Formula, Symmetry, Case, Method, Remark, Result
amorphous InGaZnO_x (In/Ga/Zn molar ratio 1/2/1), -, "In atom (bonded to 6 O; 3.53 Å from the defect) at interstitial H (charge -1; as a hydroxyl; nearest metals Ga at 2.4 Å, Ga at 2.5 Å, In at 3.1 Å, Ga at 3.3 Å and Ga at 3.3 Å)", r²SCAN, "not checked against measurements; a learned potential made the glass; metals trap two of the electrons, and in HSE06 such forms are almost never as stable as charge +1; includes a lasting rearrangement of the glass; without the cell's charged background, about 0.2 eV higher per unit of positive charge; with the core hole its sign may differ", initial-state In 1s binding-energy shift (relative to its element's mean in the defect-free film) 0.41 eV; initial-state In 1s binding-energy shift (relative to the same atom without the defect) -0.07 eV
Al3GaP4, P-43m, "Cr substitutional on Ga, ordered alloy", r²SCAN with HSE06 band edges, such peaks were too low in GaN; this method missed its lab check on levels, emission peak if radiative (hole capture at charge -1) 1.33 eV
"rearranged form of amorphous HfO2 with F, then modified (added HF: 5.0 per nm²)", -, "recoil ejection of H from the surface, kick along the outward normal to the H atom, which has 1 H-F bond to the surface and lies 2.36 Å below the highest atom, 1.19 nm² cell at 0 K", r²SCAN molecular dynamics, not checked against measurements; a learned potential made the glass, outward kinetic energy left to the H once it has escaped (estimated after a recoil of 6.498 eV) 0.10 eV; outward kinetic energy left to the H once it has escaped (estimated after a recoil of 8.958 eV) 2.69 eV
amorphous oxide of Ga and Zn in the atomic ratio 1:1, -, "Zn atom (neighbours O at 1.95, 1.96, 2.00 and 2.05 Å; nearest metal Zn at 3.04 Å), pristine, quenched model 5", r²SCAN, not checked against measurements; a learned potential made the glass, initial-state Zn 1s binding-energy shift (relative to its element's mean in the defect-free film) -0.15 eV